{"compound": "H interstitial near the amorphous Al2O3/amorphous InGaZn4O7 interface", "system": "1.5 Å from interface 2 in a-Al2O3, bonded to 1 O for q = +1 and to 2 In for q = -1", "method": "DFT-HSE06", "remark": "one site in one model; its depth differs with its charge", "net magnetic moment (spin only) in charge state -1 [Bohr magnetons]": 0.00, "shortest bond length of the H atom, to In, charge state -1 [Å]": 1.887, "intrinsic atomic orbital charge, H atom, q = -1 [e]": -0.22}
{"compound": "carbon adatom on free-standing single-layer phosphorene", "method": "DFT-HSE06", "remark": "the same atoms are lower as another defect; the spin is unsure; such sites, shapes and spins missed their lab check", "spin magnetic moment per supercell, charge state 0 [Bohr magnetons]": 0.0}
{"compound": "P_Se/V_Se complex (vacancy on the opposite side of the layer) in free-standing monolayer 2H-WSe2", "method": "DFT-HSE06", "remark": "such sites, shapes and spins missed their lab check", "spin magnetic moment per supercell, charge state -1 [Bohr magnetons]": 0.0, "minimum P–W distance for defect charge -1 [Å]": 2.41, "Bader charge of the P atom in charge state -1 [e]": -0.62}
{"compound": "a Si vacancy near the interface of SiO2 on Si(001) under 1.5% biaxial compression", "system": "7.7 Å into the Si from interface 1, at a site bonded to 4 Si", "method": "DFT-HSE06", "remark": "one site in one model", "net magnetic moment (spin only) in charge state +1 [Bohr magnetons]": 1, "shortest Si–Si internuclear distance across the vacancy with defect charge q = +1 [Å]": 2.86, "largest atomic Hirshfeld spin population, on Si, charge state +1 [Bohr magnetons]": 0.43}
{"compound": "single Sb atom on free-standing ML 1T-SnS2 with a top-bottom S vacancy pair at the shortest possible separation", "system": "at its most stable site", "method": "r²SCAN+rVV10", "net spin magnetization [Bohr magnetons]": 1}
{"compound": "H_i near the SiO2/4H-SiC interface on the polar c-plane faces", "system": "4.1 Å into the amorphous SiO2 from interface 2, the C face, (000-1), of 4H-SiC against SiO2, bonded to 1 O at charge +1, bonded to 1 Si at charge -1", "method": "DFT-HSE06", "remark": "one site in one model", "net magnetic moment (spin only) in charge state 0 [Bohr magnetons]": 1, "intrinsic atomic orbital charge, H atom, q = 0 [e]": 0.01, "largest atomic Hirshfeld spin population, on H, charge state 0 [Bohr magnetons]": 0.82}
{"compound": "an O vacancy with added H near the interface of amorphous SiO2 on amorphous InGaZnO4 (model 2)", "system": "3.4 Å into the amorphous InGaZnO4 from interface 2", "method": "DFT-HSE06", "remark": "one site in one model; the passivant doesn't stay bonded at the defect; its depth differs with its charge", "net magnetic moment (spin only) in charge state +3 [Bohr magnetons]": 0.00, "shortest bond length of the H atom, to O, charge state +3 [Å]": 0.967, "intrinsic atomic orbital charge, H atom, q = +3 [e]": 0.40}
{"compound": "H interstitial near the amorphous HfO2/amorphous InGa3Zn2O8 interface", "system": "host a-InGa3Zn2O8, depth from interface 1: 1.4 Å, bonded neighbors: 1 O at q = +1, 1 In and 1 Zn at q = -1", "method": "DFT-HSE06", "remark": "one site in one model", "net magnetic moment (spin only) in charge state -1 [Bohr magnetons]": 0.00, "shortest bond length of the H atom, to Zn, charge state -1 [Å]": 1.767, "intrinsic atomic orbital charge, H atom, q = -1 [e]": -0.35}
{"compound": "N vacancy near the interface of Si3N4 on polar Al0.25Ga0.75N surfaces", "system": "3.3 Å into the Al0.25Ga0.75N from interface 2 (N-face (000-1) Al0.25Ga0.75N against Si3N4), site bonded to 1 Al + 3 Ga", "method": "DFT-HSE06", "remark": "one site in one model", "net magnetic moment (spin only) in charge state 0 [Bohr magnetons]": 1, "d_min(Al-Ga) across the vacancy, q = 0 [Å]": 2.93, "largest atomic Hirshfeld spin population, on Al, charge state 0 [Bohr magnetons]": 0.16}
{"compound": "O vacancy in the vicinity of the a-SiO2/a-Al2O3 interface", "system": "layer: amorphous SiO2, distance from interface 2: 3.0 Å, bonded atoms: 2 Si", "method": "DFT-HSE06", "remark": "one site in one model", "net magnetic moment (spin only) in charge state +1 [Bohr magnetons]": 1, "shortest Si–Si internuclear distance across the vacancy with defect charge q = +1 [Å]": 4.26, "largest atomic Hirshfeld spin population, on Si, charge state +1 [Bohr magnetons]": 0.69}
{"compound": "As dangling bond (backed by one Al, one Ga and one In) with S in place of the As near the interface of Al2O3 on As-terminated In0.5Ga0.5As(001)", "system": "in the In0.5Ga0.5As layer, 0.8 Å from its lower arsenic-terminated (001) boundary with Al2O3 (interface 2)", "method": "DFT-HSE06", "remark": "one site in one model", "net magnetic moment (spin only) in charge state 0 [Bohr magnetons]": 0.00, "shortest bond length of the S atom, to Ga, charge state 0 [Å]": 2.378, "intrinsic atomic orbital charge, S atom, q = 0 [e]": -0.38}
{"compound": "Si dangling bond (backed by three Si) near the interface of HfO2/SiO2 on Si(001) (model 2)", "system": "at a depth of 0.8 Å in Si, measured from interface 1 between its upper (001) face and SiO2", "method": "DFT-HSE06", "remark": "one site in one model", "net magnetic moment (spin only) in charge state 0 [Bohr magnetons]": 1, "length of the shortest bond formed by the Si atom, with Si, in the 0 charge state [Å]": 2.305, "intrinsic atomic orbital charge, Si atom, q = 0 [e]": -0.04, "largest atomic Hirshfeld spin population, on Si, charge state 0 [Bohr magnetons]": 0.57}
{"compound": "single P atom on a freestanding h-BN monolayer with one N vacancy", "system": "at the permeation transition state, relaxed defect with two inequivalent sides, one labeled upper", "method": "r²SCAN+rVV10", "total magnetic moment μ_tot (spin contribution) [Bohr magnetons]": 0.00}
{"compound": "O vacancy in the vicinity of the a-InGa3Zn2O8/a-Al2O3 interface", "system": "1.6 Å from interface 2 in a-InGa3Zn2O8, coordinated by 1 Ga and 2 Zn", "method": "DFT-HSE06", "remark": "one site in one model", "net magnetic moment (spin only) in charge state 0 [Bohr magnetons]": 0.00, "shortest Zn–Zn internuclear distance across the vacancy with defect charge q = 0 [Å]": 2.48}
{"compound": "an O vacancy with added N near the interface of amorphous HfO2 on amorphous In2O3", "system": "1.3 Å into the amorphous In2O3 from interface 1", "method": "DFT-HSE06", "remark": "one site in one model", "net magnetic moment (spin only) in charge state +4 [Bohr magnetons]": 1, "shortest bond length of the N atom, to O, charge state +4 [Å]": 1.306, "intrinsic atomic orbital charge, N atom, q = +4 [e]": 0.12, "largest atomic Hirshfeld spin population, on N, charge state +4 [Bohr magnetons]": 0.59}
{"compound": "a Si dangling bond (backed by three N) with P in place of the Si near the interface of SiO2 on Si3N4", "system": "2.0 Å into the amorphous Si3N4 from interface 1", "method": "DFT-HSE06", "remark": "one site in one model", "net magnetic moment (spin only) in charge state +1 [Bohr magnetons]": 1, "shortest bond length of the P atom, to N, charge state +1 [Å]": 1.623, "intrinsic atomic orbital charge, P atom, q = +1 [e]": 1.42, "largest atomic Hirshfeld spin population, on P, charge state +1 [Bohr magnetons]": 0.55}
{"compound": "O2 on Te's site in free-standing monolayer 2H-MoTe2", "method": "DFT-HSE06", "remark": "may be a broken-symmetry spin state; such sites, shapes and spins missed their lab check", "spin magnetic moment per supercell, charge state -1 [Bohr magnetons]": 1}
{"compound": "V_O–N complex near the a-Al2O3/a-InGaZnO4 interface", "system": "at a depth of 0.7 Å in amorphous InGaZnO4 from interface 2", "method": "DFT-HSE06", "remark": "one site in one model", "net magnetic moment (spin only) in charge state -1 [Bohr magnetons]": 0.00, "shortest bond length of the N atom, to Al, charge state -1 [Å]": 1.785, "intrinsic atomic orbital charge, N atom, q = -1 [e]": -1.05}
{"compound": "neighbouring pair of Se vacancies in one Se sublayer of free-standing monolayer 1T-SnSe2", "method": "DFT-HSE06", "remark": "such sites, shapes and spins missed their lab check", "spin magnetic moment per supercell, charge state +2 [Bohr magnetons]": 0.0, "spin magnetic moment per supercell, charge state 0 [Bohr magnetons]": 0.0, "spin magnetic moment per supercell, charge state -1 [Bohr magnetons]": 1, "spin magnetic moment per supercell, charge state -2 [Bohr magnetons]": 0.0}
{"compound": "Sb_S in free-standing monolayer 1T-HfS2", "method": "DFT-HSE06", "remark": "such sites, shapes and spins missed their lab check", "spin magnetic moment per supercell, charge state 0 [Bohr magnetons]": 1, "minimum Sb–Hf distance for defect charge 0 [Å]": 2.96, "Bader charge of the Sb atom in charge state 0 [e]": -0.66, "spin magnetic moment per supercell, charge state -1 [Bohr magnetons]": 0.0, "minimum Sb–Hf distance for defect charge -1 [Å]": 2.84, "Bader charge of the Sb atom in charge state -1 [e]": -1.01}
{"compound": "Te substituting for S in free-standing monolayer 2H-WS2", "method": "DFT-HSE06", "remark": "such sites, shapes and spins missed their lab check", "spin magnetic moment per supercell, charge state 0 [Bohr magnetons]": 0.0, "minimum Te–W distance for defect charge 0 [Å]": 2.71, "Bader charge of the Te atom in charge state 0 [e]": -0.17}
{"compound": "Ga dangling bond with two As and one O back-bond near the Al2O3/Ga-terminated GaAs(001) interface", "system": "0.7 Å beneath interface 1 in GaAs, upper cation-terminated (001) GaAs–Al2O3 interface", "method": "DFT-HSE06", "remark": "one site in one model", "net magnetic moment (spin only) in charge state 0 [Bohr magnetons]": 1, "shortest bond length of the Ga atom, to O, charge state 0 [Å]": 1.954, "intrinsic atomic orbital charge, Ga atom, q = 0 [e]": 0.30, "largest atomic Hirshfeld spin population, on Ga, charge state 0 [Bohr magnetons]": 0.43}
{"compound": "one molecule of NO on a suspended monolayer h-BN membrane lacking one nitrogen atom and the three atoms bonded to it (all 6 pore-rim atoms replaced by oxygen)", "system": "at the transition state for permeation", "method": "RPBE-D3(0) on r²SCAN+rVV10 geometries", "total magnetic moment μ_tot (spin contribution) [Bohr magnetons]": 1}
{"compound": "O-vacancy defect near the Hf0.5Zr0.5O2(100) (orthorhombic)/SiO2 (amorphous) interface", "system": "layer: amorphous SiO2, distance from interface 1: 1.9 Å, bonded atoms: 2 Si", "method": "DFT-HSE06", "remark": "one site in one model", "net magnetic moment (spin only) in charge state +1 [Bohr magnetons]": 1, "shortest Si–Si internuclear distance across the vacancy with defect charge q = +1 [Å]": 4.10, "largest atomic Hirshfeld spin population, on Si, charge state +1 [Bohr magnetons]": 0.67}